According to r2SCAN, rhombohedral CaAl2O(BO3)2 in R32 has a computed band gap E_g of 5.4 eV.

At the HSE06 level, RbLi2AsS4 in I-42m shows a computed band gap E_g of 3.0 eV.

At the HSE06 level, triclinic cobalt iron oxide CoFe3O6 in P-1 shows a computed band gap E_g of 2.6 eV.

In experiments on HgI2 (α, tetragonal), the band gap is 2.13 eV (direct). According to r²SCAN+D4, HgI2 in Pnma has a computed band gap E_g of 2.1 eV.